tetragonal RbRhHg4 (P4/mmm) / r²SCAN / magnetic moment 0.00 μB/atom
monoclinic lead aluminate (Cm) / PBE / magnetic moment 0.00 μB/atom
cubic Fr2CdNiF6 (Fm-3m) / r²SCAN+U / magnetic moment 0.00 μB/atom
trigonal bismuth telluride iodide (P3m1) / vdW-DF3-opt2 / magnetic moment 0.00 μB/atom
triclinic rubidium orthoborate (P-1) / PBE / magnetic moment 0.00 μB/atom
Rb2CuRhCl6 (Fm-3m) / HSEsol / magnetic moment 0.00 μB/atom
tetragonal Hf3W5Si2H10 (P4mm) / r²SCAN / magnetic moment 0.00 μB/atom
orthorhombic K3La2Sb3 (Cmcm) / r²SCAN+rVV10 / magnetic moment 0.00 μB/atom
monoclinic CaSnGeO5 (C2/c) / r²SCAN / magnetic moment 0.00 μB/atom
tetragonal NpPd2Si2 (I4/mmm) / r²SCAN / magnetic moment 0.00 μB/atom
cubic Na2MgCuH6 (Fm-3m) / r²SCAN / magnetic moment 0.00 μB/atom
monoclinic AgMnF4 (P2_1/c) / r²SCAN+rVV10 / magnetic moment 0.67 μB/atom
orthorhombic La5NiGa2 (Fmmm) / r²SCAN / magnetic moment 0.13 μB/atom
double perovskite Sr2InNbO6 (P2_1/c) / r²SCANh / magnetic moment 0.00 μB/atom
L12 Zr3In / PBE / magnetic moment 0.00 μB/atom
orthorhombic Ca2Ni3Os3B4 (Imm2) / PBE / magnetic moment 0.00 μB/atom